- hexagonal iron germanide, uniaxially strained by -3% along [0001]: r2SCAN+SOC net magnetization 1.1 μB per atom [expt.: unstrained FeGe (B20, P213): saturation moment per atom 0.5 μB (bulk, field-saturated helimagnet)]
- V4ZrS10 (P-3m1), (0001) biaxial strain, ε = -1%: r2SCAN+rVV10 net magnetization 0.3 μB per atom
- stannite-type CuMn2InSe4, uniaxially strained by -0.5% along [110]: DFT-r2SCAN net magnetization 0.0 μB per atom
- Mn2HfTeO8 (Cmmm), opposite spins on successive (001) layers: PBEsol+SOC net magnetization 0.0 μB per atom